[r2SCAN with semicore states] InGaZnO4 with an amorphous structure, O atom (bonded to 1 In, 1 Ga and 1 Zn at 1.84 to 2.13 Å) (the lower in coupling of 2 such), defect-free, melt-quenched sample 5 (remark: such values missed their lab check; a learned potential made the glass): nuclear quadrupole coupling constant C_Q of ¹⁷O = 3.63 MHz